Computed values

| crystal | space group | system | theory | remark | result |
|---|---|---|---|---|---|
| LuCu₄Al₈ | I4/mmm, #139 | crystal structure from r2SCAN | HSE06 + Boltzmann transport with a constant mean free path | the same calculation in r2SCAN missed its lab check; a component's sign depends on the scattering that is assumed | ordinary Hall effect (OHE) coefficient in a weak a-axis magnetic field at 295 K (negative for electrons) 2.77 ×10⁻¹⁰ m³/C; ordinary part of the weak-field Hall coefficient at 295 K for H//c (R_H < 0 if electron-like) -1.09 ×10⁻¹⁰ m³/C; direction-averaged ordinary low-field Hall coefficient R_H at 295 K (negative for electrons) 1.48 ×10⁻¹⁰ m³/C |
| MgCu2-type SrPt₂ | - | crystal structure from r2SCAN | r2SCAN + Boltzmann transport with a constant relaxation time | this method missed its lab check on Hall coefficients for a constant mean free path; the mean Hall coefficient's sign depends on the scattering that is assumed | weak-field ordinary Hall coefficient at 295 K 1.42 ×10⁻¹⁰ m³/C |
| A15 Mo3Sn | Pm-3n | - | r2SCAN + Boltzmann transport with electron-phonon scattering | this method missed its lab check on Hall coefficients for a constant mean free path | weak-field ordinary Hall coefficient at 295 K 0.883 ×10⁻¹⁰ m³/C; 295 K carrier Hall mobility (phonon scattering only) 5.0 cm² V⁻¹ s⁻¹ |
| YGe₃ | Cmcm, #63 | r2SCAN-relaxed structure, c < a < b | r2SCAN + SOC + Boltzmann transport with a constant relaxation time | the same calculation in r2SCAN missed its lab check on Hall coefficients for a constant mean free path; so anisotropic that a polycrystal's value can lie far from the mean | ordinary Hall effect (OHE) coefficient in a weak a-axis magnetic field at 295 K (negative for electrons) -1.83 ×10⁻¹⁰ m³/C; 295 K ordinary Hall coeff. (low field, B along b, − for electrons, + for holes) 0.299 ×10⁻¹⁰ m³/C; ordinary part of the weak-field Hall coefficient at 295 K for H//c (R_H < 0 if electron-like) 1.76 ×10⁻¹⁰ m³/C; direction-averaged ordinary low-field Hall coefficient R_H at 295 K (negative for electrons) 0.079 ×10⁻¹⁰ m³/C |
| TlCu₂S₂ | I4/mmm, #139 | crystal structure from r2SCAN | r2SCAN + Boltzmann transport with a constant mean free path | this method missed its lab check; so anisotropic that a polycrystal's value can lie far from the mean | ordinary Hall effect (OHE) coefficient in a weak a-axis magnetic field at 295 K (negative for electrons) 3.72 ×10⁻¹⁰ m³/C; ordinary part of the weak-field Hall coefficient at 295 K for H//c (R_H < 0 if electron-like) 4.34 ×10⁻¹⁰ m³/C; direction-averaged ordinary low-field Hall coefficient R_H at 295 K (negative for electrons) 3.93 ×10⁻¹⁰ m³/C |
| LuGa3 | Pm-3m | - | RPBE + Boltzmann transport with electron-phonon scattering | the same calculation in r2SCAN missed its lab check on Hall coefficients for a constant mean free path | weak-field ordinary Hall coefficient at 295 K -2.05 ×10⁻¹⁰ m³/C; 295 K carrier Hall mobility (phonon scattering only) 14 cm² V⁻¹ s⁻¹ |
| shandite-type Pd₃Pb₂Se₂ | - | crystal structure from r2SCAN | HSE06 + Boltzmann transport with a constant relaxation time | the same calculation in r2SCAN missed its lab check on Hall coefficients for a constant mean free path; the mean Hall coefficient's sign depends on the scattering that is assumed | ordinary Hall effect (OHE) coefficient in a weak a-axis magnetic field at 295 K (negative for electrons) -24.0 ×10⁻¹⁰ m³/C; ordinary part of the weak-field Hall coefficient at 295 K for H//c (R_H < 0 if electron-like) 2.77 ×10⁻¹⁰ m³/C; direction-averaged ordinary low-field Hall coefficient R_H at 295 K (negative for electrons) -15.1 ×10⁻¹⁰ m³/C |
| LaRuGe | P4/nmm | r2SCAN structure | HSE06 + Boltzmann transport with a constant mean free path | the same calculation in r2SCAN missed its lab check; a component's sign depends on the scattering that is assumed | ordinary Hall effect (OHE) coefficient in a weak a-axis magnetic field at 295 K (negative for electrons) 1.63 ×10⁻¹⁰ m³/C; ordinary part of the weak-field Hall coefficient at 295 K for H//c (R_H < 0 if electron-like) 3.60 ×10⁻¹⁰ m³/C; direction-averaged ordinary low-field Hall coefficient R_H at 295 K (negative for electrons) 2.29 ×10⁻¹⁰ m³/C |
| HfSb | P2₁3, #198 | crystal structure from r2SCAN | LAK + Boltzmann transport with a constant relaxation time | the same calculation in r2SCAN missed its lab check on Hall coefficients for a constant mean free path; the mean Hall coefficient's sign depends on the scattering that is assumed | weak-field ordinary Hall coefficient at 295 K -0.584 ×10⁻¹⁰ m³/C |
| C49 zirconium disilicide | - | r2SCAN-relaxed structure, c < a < b | LAK + Boltzmann transport with a constant mean free path | the same calculation in r2SCAN missed its lab check; a component's sign depends on the scattering that is assumed; so anisotropic that a polycrystal's value can lie far from the mean | ordinary Hall effect (OHE) coefficient in a weak a-axis magnetic field at 295 K (negative for electrons) -18.4 ×10⁻¹⁰ m³/C; 295 K ordinary Hall coeff. (low field, B along b, − for electrons, + for holes) -4.60 ×10⁻¹⁰ m³/C; ordinary part of the weak-field Hall coefficient at 295 K for H//c (R_H < 0 if electron-like) -20.8 ×10⁻¹⁰ m³/C; direction-averaged ordinary low-field Hall coefficient R_H at 295 K (negative for electrons) -14.6 ×10⁻¹⁰ m³/C |
| Ca₅Pb₃ | P6₃/mcm, #193 | crystal structure from r2SCAN | r2SCAN + SOC + Boltzmann transport with a constant relaxation time | the same calculation in r2SCAN missed its lab check on Hall coefficients for a constant mean free path; so anisotropic that a polycrystal's value can lie far from the mean | ordinary Hall effect (OHE) coefficient in a weak a-axis magnetic field at 295 K (negative for electrons) -20.6 ×10⁻¹⁰ m³/C; ordinary part of the weak-field Hall coefficient at 295 K for H//c (R_H < 0 if electron-like) 10.1 ×10⁻¹⁰ m³/C; direction-averaged ordinary low-field Hall coefficient R_H at 295 K (negative for electrons) -10.4 ×10⁻¹⁰ m³/C |
| filled β-Mn-type Mo₃Ni₂N | - | crystal structure from r2SCAN | PBEsol + Boltzmann transport with a constant relaxation time | the same calculation in r2SCAN missed its lab check on Hall coefficients for a constant mean free path; may not be converged | weak-field ordinary Hall coefficient at 295 K 2.19 ×10⁻¹⁰ m³/C |
| MgPt₅P | P4/mmm, #123 | crystal structure from r2SCAN | PBEsol + Boltzmann transport with a constant relaxation time | the same calculation in r2SCAN missed its lab check on Hall coefficients for a constant mean free path | ordinary Hall effect (OHE) coefficient in a weak a-axis magnetic field at 295 K (negative for electrons) 5.53 ×10⁻¹⁰ m³/C; ordinary part of the weak-field Hall coefficient at 295 K for H//c (R_H < 0 if electron-like) 1.92 ×10⁻¹⁰ m³/C; direction-averaged ordinary low-field Hall coefficient R_H at 295 K (negative for electrons) 4.33 ×10⁻¹⁰ m³/C |
| rock-salt lutetium monosulfide | Fm3̄m, #225 | - | PBEsol + Boltzmann transport with electron-phonon scattering | the same calculation in r2SCAN missed its lab check on Hall coefficients for a constant mean free path | weak-field ordinary Hall coefficient at 295 K -1.98 ×10⁻¹⁰ m³/C; 295 K carrier Hall mobility (phonon scattering only) 10 cm² V⁻¹ s⁻¹ |
| Cd₃In | Pm3̄m, #221 | crystal structure from r2SCAN | r2SCAN + Boltzmann transport with a constant relaxation time | this method missed its lab check on Hall coefficients for a constant mean free path; the lattice has imaginary phonons at 295 K in one or more functionals | weak-field ordinary Hall coefficient at 295 K -0.643 ×10⁻¹⁰ m³/C |
| Zr2Au2In | P4/mbm | r2SCAN structure | r2SCAN + SOC + Boltzmann transport with a constant mean free path | the same calculation in r2SCAN missed its lab check; a component's sign depends on the scattering that is assumed; so anisotropic that a polycrystal's value can lie far from the mean | ordinary Hall effect (OHE) coefficient in a weak a-axis magnetic field at 295 K (negative for electrons) 1.65 ×10⁻¹⁰ m³/C; ordinary part of the weak-field Hall coefficient at 295 K for H//c (R_H < 0 if electron-like) -6.68 ×10⁻¹⁰ m³/C; direction-averaged ordinary low-field Hall coefficient R_H at 295 K (negative for electrons) -1.13 ×10⁻¹⁰ m³/C |
| RuSb | Pnma, #62 | structure optimized with r2SCAN, axes chosen so that c > a > b | r2SCAN + SOC + Boltzmann transport with a constant relaxation time | the same calculation in r2SCAN missed its lab check on Hall coefficients for a constant mean free path; a component's sign depends on the scattering that is assumed | ordinary Hall effect (OHE) coefficient in a weak a-axis magnetic field at 295 K (negative for electrons) 2.18 ×10⁻¹⁰ m³/C; 295 K ordinary Hall coeff. (low field, B along b, − for electrons, + for holes) -2.88 ×10⁻¹⁰ m³/C; ordinary part of the weak-field Hall coefficient at 295 K for H//c (R_H < 0 if electron-like) 1.07 ×10⁻¹⁰ m³/C; direction-averaged ordinary low-field Hall coefficient R_H at 295 K (negative for electrons) 0.123 ×10⁻¹⁰ m³/C |
| Ca₅Hg₃ | I4/mcm, #140 | crystal structure from r2SCAN | LAK + Boltzmann transport with a constant mean free path | the same calculation in r2SCAN missed its lab check | ordinary Hall effect (OHE) coefficient in a weak a-axis magnetic field at 295 K (negative for electrons) -0.703 ×10⁻¹⁰ m³/C; ordinary part of the weak-field Hall coefficient at 295 K for H//c (R_H < 0 if electron-like) -3.68 ×10⁻¹⁰ m³/C; direction-averaged ordinary low-field Hall coefficient R_H at 295 K (negative for electrons) -1.69 ×10⁻¹⁰ m³/C |
| LuZn12 | I4/mmm | r2SCAN structure | HSE06 + Boltzmann transport with a constant mean free path | the same calculation in r2SCAN missed its lab check; the mean Hall coefficient's sign depends on the scattering that is assumed | ordinary Hall effect (OHE) coefficient in a weak a-axis magnetic field at 295 K (negative for electrons) -0.827 ×10⁻¹⁰ m³/C; ordinary part of the weak-field Hall coefficient at 295 K for H//c (R_H < 0 if electron-like) 4.32 ×10⁻¹⁰ m³/C; direction-averaged ordinary low-field Hall coefficient R_H at 295 K (negative for electrons) 0.888 ×10⁻¹⁰ m³/C |
| YAu2Si2 | I4/mmm | r2SCAN structure | PBEsol + Boltzmann transport with a constant relaxation time | the same calculation in r2SCAN missed its lab check on Hall coefficients for a constant mean free path | ordinary Hall effect (OHE) coefficient in a weak a-axis magnetic field at 295 K (negative for electrons) 1.97 ×10⁻¹⁰ m³/C; ordinary part of the weak-field Hall coefficient at 295 K for H//c (R_H < 0 if electron-like) 1.19 ×10⁻¹⁰ m³/C; direction-averaged ordinary low-field Hall coefficient R_H at 295 K (negative for electrons) 1.71 ×10⁻¹⁰ m³/C |
| LaRhGe₃ | I4mm, #107 | crystal structure from r2SCAN | r2SCAN + Boltzmann transport with a constant relaxation time | this method missed its lab check on Hall coefficients for a constant mean free path | ordinary Hall effect (OHE) coefficient in a weak a-axis magnetic field at 295 K (negative for electrons) 2.60 ×10⁻¹⁰ m³/C; ordinary part of the weak-field Hall coefficient at 295 K for H//c (R_H < 0 if electron-like) 5.17 ×10⁻¹⁰ m³/C; direction-averaged ordinary low-field Hall coefficient R_H at 295 K (negative for electrons) 3.45 ×10⁻¹⁰ m³/C |
| hcp Pb | P63/mmc | r2SCAN structure | r2SCAN + Boltzmann transport with a constant relaxation time | this method missed its lab check on Hall coefficients for a constant mean free path; a component's sign depends on the scattering that is assumed | ordinary Hall effect (OHE) coefficient in a weak a-axis magnetic field at 295 K (negative for electrons) -0.149 ×10⁻¹⁰ m³/C; ordinary part of the weak-field Hall coefficient at 295 K for H//c (R_H < 0 if electron-like) 0.211 ×10⁻¹⁰ m³/C; direction-averaged ordinary low-field Hall coefficient R_H at 295 K (negative for electrons) -0.029 ×10⁻¹⁰ m³/C |
| 1T'-TaTe2 | C2/m | r2SCAN structure, axes b < c < a | r2SCAN + Boltzmann transport with a constant mean free path | this method missed its lab check; without dispersion, so weakly bound layers or chains may lie too far apart; the bands' parts of the mean Hall coefficient nearly cancel, so unequal scattering could change even its sign; so anisotropic that a polycrystal's value can lie far from the mean | direction-averaged ordinary low-field Hall coefficient R_H at 295 K (negative for electrons) -5.07 ×10⁻¹⁰ m³/C |
| Nb₂Se₃ | P2₁/m, #11 | structure optimized with r2SCAN, axes chosen so that c > a > b | PBEsol + Boltzmann transport with a constant relaxation time | the same calculation in r2SCAN missed its lab check on Hall coefficients for a constant mean free path; a component's sign depends on the scattering that is assumed; so anisotropic that a polycrystal's value can lie far from the mean | direction-averaged ordinary low-field Hall coefficient R_H at 295 K (negative for electrons) 2.39 ×10⁻¹⁰ m³/C |